With r2SCAN+rVV10, we obtain for the band of the O-H stretch of hydrogen-bonded OH bonded to Si (one mode per cell) at the reacting site after the step O-MoOCl3* + H2O → O-MoOCl2(OH)* + HCl (earlier: MoOCl4 binds at O-H and loses Cl as HCl) on OH-terminated α-cristobalite SiO2(101) with 4.9 single Si-OH groups per nm² (1.6 nm² cell) (remark: such values missed their lab check in r2SCAN+rVV10; the product may have lower forms; rough for a hydrogen-bonded group) an anharmonic wavenumber (Morse estimate) of 3270 cm-1.